Calculated properties

| compound | space group | case | method | Seebeck coefficient at 900 K (doping 1e+18 per cm³) [μV/K] | Seebeck coefficient at 900 K (doping 1e+19 per cm³) [μV/K] | Seebeck coefficient at 900 K (doping 1e+20 per cm³) [μV/K] |
|---|---|---|---|---|---|---|
| BaMg2(AsO4)2 | No. 148 | mobile electrons | HSE06+SOC | -530 | -334 | -153 |